First-principles data

crystal; symmetry; system; theory; remark; result
CsF₃V; P6₃/mmc; -; HSE06; -; "computed E_g (direct) 3.67 eV; density 4.19 g/cc"
CFeTh; P4₂/mmc; double counting: fixed, bands: r2scan, kelvin: 600; r²SCAN+DMFT at 600 K with a fixed double counting, paramagnetic; -; "energy gap from paramagnetic DMFT 0.0 eV; max. long-lived local moment m_z (DMFT, PM phase) 0.86 Bohr magnetons; largest instantaneous local magnetic moment along one axis from DMFT 1.90 Bohr magnetons"
CrCuLiMgO₄; P2/m; -; r²SCAN+U; -; formation energy per atom -2.12 eV atom⁻¹
Cu₂O₄Th; I4₁/a; -; r²SCAN+U; -; density 8.42 g/cc
Fe₇Nb₃Zr₂; P3̄m1; -; r²SCAN; the magnetic order is undecided; magnetic moment per atom 0.23 Bohr magnetons per atom
BaMoS₃; Pm; -; r²SCAN; -; computed E_gap 0.35 eV
As₄CdGe₂Zn; I4̄; (103)-oriented surface; r²SCAN; -; γ_surf 0.69 J m-2
In₂P₂TeZn; Imm2; -; HSE06; -; computed E_gap 1.55 eV
CuTi2N3; R-3m; no spin; r²SCAN; -; atomic volume 10.8 Å^3/atom
F₄₈Ga₈H₂K₄Mg₈NNaO₂Rb₂; P1; -; r²SCAN; -; formation energy per atom -3.08 eV atom⁻¹
BaGe₂HgO₆; P1̄; -; r²SCAN; -; "density 6.29 g/cc; decomposition energy ΔE_d (compound minus competing phases) 42 meV atom⁻¹; cohesive energy of the solid 4.58 eV atom⁻¹"
Co₄Fe₃; R3; (31̄2̄1)-oriented surface; r²SCAN; -; γ_surf 2.21 J m-2
ScSi2O6; P-1; -; r²SCAN; -; formation energy per atom -3.08 eV atom⁻¹
CFe₂Mo₃; P4₁32; -; r²SCAN; -; atomic volume 12.8 Å^3/atom
Ba₄F₂₅In₄NORaSr; Pm; -; r²SCAN; -; atomic volume 14.5 Å^3/atom
AuSe₃V; P1̄; -; r²SCAN+rVV10; -; atomic volume 24.9 Å^3/atom